Calculated properties

compound & method & remark & result \\
\hline
zinc-doped GaSb with a dopant concentration of 10^19.95 cm⁻³, grown at 700 °C and anion share 0.9 & VASP (PBEsol with hybrid band edges) & - & log₁₀ of the free-hole density nh in cm⁻³ 19.95; acceptor ionization energy 0.0107 eV; log10 dopant solubility [cm^-3] 20.48; supersaturation expressed as a chemical potential difference -0.312 eV \\
cadmium-doped InSe with a dopant concentration of 10^15 cm⁻³, grown at 325 °C and anion share 0.6 & our DFT code (r²SCAN) & - & log₁₀ of the free-hole density nh in cm⁻³ 15.00; acceptor ionization energy 0.0587 eV; log10 of the compensating charge density in cm⁻³ 12.72; supersaturation expressed as a chemical potential difference -0.193 eV \\
carbon-doped GaP grown at 900 °C and anion share 0 with a dopant concentration of 10^17 cm⁻³ & VASP (PBEsol) & - & log₁₀ of the free-hole density nh in cm⁻³ 16.98; acceptor ionization energy 0.0392 eV; log10 dopant solubility [cm^-3] 16.14; supersaturation expressed as a chemical potential difference 0.203 eV \\
InAs with 47% GaAs, doped with 10^19.3 cm⁻³ Zn, grown at 500 °C with anion share 0.2 and 10^−1 bar of hydrogen, annealed at 400 °C & VASP (PBEsol) & - & log₁₀ of the free-hole density nh in cm⁻³ 19.30; acceptor ionization energy 0.0181 eV; supersaturation expressed as a chemical potential difference -0.211 eV \\
Si, doped with 10^20.45 cm⁻³ Ga, grown at 1200 °C & HSE (25% exact exchange in Si, 33% in Ge) defect energies with mass action & - & log₁₀ of the free-hole density nh in cm⁻³ 20.45 \\
germanium-doped GaSb with a dopant concentration of 10^19.65 cm⁻³, grown at 650 °C and anion share 0 & our DFT code (r²SCAN) & - & log₁₀ of the free-hole density nh in cm⁻³ 19.86; acceptor ionization energy 0.0103 eV; log10 of the compensating charge density in cm⁻³ 13.82; supersaturation expressed as a chemical potential difference -0.564 eV \\
SnS doped to 10^19.9 cm⁻³ with sodium, grown at 700 °C in 10^−2.5 bar of hydrogen with the anion chemical potential a fraction 1 of the way from the anion-poor to the anion-rich limit, and subsequently annealed at 275 °C & our DFT code (r²SCAN) & hydrogen from H2 or its compound with the anion, whichever gives it the lower chemical potential & log₁₀ of the free-hole density nh in cm⁻³ 20.44; acceptor ionization energy 0.00141 eV; log10 of the compensating charge density in cm⁻³ 15.55; supersaturation expressed as a chemical potential difference -0.285 eV \\
GaAs–GaP alloy (10% GaP) with carbon doping of 10^20.1 cm⁻³ (growth temperature 1000 °C, anion share 0.6) & VASP (PBEsol with hybrid band edges) & - & log₁₀ of the free-hole density nh in cm⁻³ 18.70; supersaturation expressed as a chemical potential difference 1.58 eV \\
Zn-doped (10^19 cm⁻³) GaP alloyed with 30% GaAs and grown at 1000 °C with an anion share of 0.8 & VASP (PBEsol) & - & log₁₀ of the free-hole density nh in cm⁻³ 19.00; log10 dopant solubility [cm^-3] 20.48; supersaturation expressed as a chemical potential difference -0.722 eV \\
nitrogen-doped Cu2O with a dopant concentration of 10^18.5 cm⁻³, grown at 600 °C and anion share 1 & our DFT code (r²SCAN) & - & log₁₀ of the free-hole density nh in cm⁻³ 19.15; log10 dopant solubility [cm^-3] 15.30; supersaturation expressed as a chemical potential difference 0.555 eV \\
CdTe grown in a hydrogen ambient (10^0 bar, 600 °C, anion share 0.2) with As at a doping level of 10^18 cm⁻³ & VASP (PBEsol) & - & log₁₀ of the free-hole density nh in cm⁻³ 17.86; log10 dopant solubility [cm^-3] 19.21; supersaturation expressed as a chemical potential difference -0.338 eV \\
Cu- and Cl-doped ZnTe (N_Cu = 10^15.87 cm⁻³, N_Cl = 10^16 cm⁻³, T_growth = 1000 °C, anion share = 1) & our DFT code (r²SCAN) & - & log₁₀ of the free-hole density nh in cm⁻³ 19.47; acceptor ionization energy 0.0873 eV; log10 dopant solubility [cm^-3] 20.68; supersaturation expressed as a chemical potential difference -0.360 eV \\